Calculated properties

At the r²SCAN molecular dynamics level, the recoil ejection of HfBr3 from the surface of surface of amorphous HfO2, initially bare, with 7.5 HBr per nm² added (3.584 eV recoil of HfBr3 as a whole along the outward surface normal, 2 Hf-Br and 1 Hf-O bonds to the surface, Hf 1.29 Å below the highest atom, 1.19 nm² cell, 0 K, single trajectory, departing fragment = kicked atoms plus any ligands still attached, minus any atoms that broke away) (remark: may be off, as the trajectory didn't conserve energy well; a learned potential made the glass) shows a rise of the departing fragment (at 41.8 fs) of 0.51 Å, a rise of the departing fragment (at 91.3 fs) of 1.01 Å, a rise of the departing fragment (at 154.3 fs) of 1.50 Å, a rise of the departing fragment (at 235.3 fs) of 2.00 Å, a rise of the departing fragment (at 329.8 fs) of 2.50 Å and a rise of the departing fragment (at 424.3 fs) of 3.00 Å.